Computed values

At the DFT (r2SCAN) level, tetragonal MgZn2O3 (space group I4/mmm, No. 139) (+0.8% (001) biaxial strain) shows a Tr(κ_L)/3 at 300 K of 13.04 W/mK, a κ_lat ⊥ c at 300 K of 14.41 W/mK and an average lattice thermal conductivity of the isotopically pure crystal at 300 K of 13.21 W/mK.
At the PET-OMat-S (machine-learned potential) level, tetragonal ordered In0.75Ga0.25As (space group P-4m2, No. 115) shows a Tr(κ_L)/3 at 300 K of 13.74 W/mK, a κ_lat ⊥ c at 300 K of 14.15 W/mK, a c-axis κ_lat at 300 K of 12.91 W/mK and an average lattice thermal conductivity of the isotopically pure crystal at 300 K of 13.78 W/mK. When In0.75Ga0.25As (alloy, F-43m) is measured, the thermal conductivity is 0.08 W/(cm K), or 8 W/(m K) (polycrystal, 300 K).
At the DFT (r2SCAN) level, orthorhombic Mg2ZnO3 (space group Immm, No. 71) shows a Tr(κ_L)/3 at 300 K of 18.62 W/mK and an average lattice thermal conductivity of the isotopically pure crystal at 300 K of 19.11 W/mK.
At the PET-OMat-S (machine-learned potential) level, SnSi3 (space group P-6m2) (+1% uniaxial strain along [0001]) shows a Tr(κ_L)/3 at 300 K of 31.65 W/mK, a κ_lat ⊥ c at 300 K of 38.17 W/mK, a c-axis κ_lat at 300 K of 18.63 W/mK and an average lattice thermal conductivity of the isotopically pure crystal at 300 K of 34.34 W/mK.
At the PET-OMat-S (machine-learned potential) level, Al2NP (space group Pmc21) (-3% biaxial strain in the (010) plane) shows a Tr(κ_L)/3 at 300 K of 47.80 W/mK and an average lattice thermal conductivity of the isotopically pure crystal at 300 K of 47.81 W/mK.
At the DFT (r2SCAN) level, trigonal Mg5ZnO6 (space group P-3m1, No. 164) shows a Tr(κ_L)/3 at 300 K of 16.36 W/mK, a κ_lat ⊥ c at 300 K of 19.69 W/mK, a c-axis κ_lat at 300 K of 9.692 W/mK and an average lattice thermal conductivity of the isotopically pure crystal at 300 K of 17.34 W/mK.
At the PET-MAD-S 1.6+D3(BJ) (machine-learned potential) level, tetragonal GaAl2P3 (space group I-4m2, No. 119) shows a Tr(κ_L)/3 at 300 K of 48.66 W/mK, a κ_lat ⊥ c at 300 K of 55.21 W/mK and an average lattice thermal conductivity of the isotopically pure crystal at 300 K of 49.76 W/mK.
At the DFT (r2SCAN) level, orthorhombic SnPbSi2O8 (space group Cmmm, No. 65) (remark: doubtful: two programs disagree under PBEsol) shows a Tr(κ_L)/3 at 300 K of 10.60 W/mK and an average lattice thermal conductivity of the isotopically pure crystal at 300 K of 10.72 W/mK.